| Formula | Space group | Functional | V/N [Å^3/atom] |
|---|---|---|---|
| tetragonal BeLi2S2 | I-42d, #122 | HSE06 | 15.6 |
| rhombohedral Co5Ge5Hf3Li3Ta2 | R3m, #160 | r²SCAN+rVV10 | 13.8 |